According to TASK, a Se vacancy with added Cl near the interface of amorphous HfO2 on monolayer WSe2 (1.6 Å into the monolayer WSe2 from interface 1) (remark: one site in one model; one charge is only metastable; its depth differs with its charge; the same calculation in HSE06 missed its lab check) has an Et − EV (-2/-3, ML WSe2) of 1.83 eV.
At the TASK level, an N vacancy with added F near the interface of h-BN on monolayer WSe2 (1.9 Å into the h-BN from interface 1) (remark: one site in one model; a metastable level in HSE06; includes a wider rearrangement of the stack; the same calculation in HSE06 missed its lab check) shows an Et − EV (+2/+1, ML WSe2) of 0.42 eV.
At the HISS level, a Se vacancy near the interface of amorphous Al2O3 on monolayer WSe2 (1.6 Å into the monolayer WSe2 from interface 1) (remark: one site in one model; one charge is only metastable; includes a wider rearrangement of the stack; the same calculation in HSE06 missed its lab check) shows an Et − EV (-1/-2, ML WSe2) of 1.93 eV.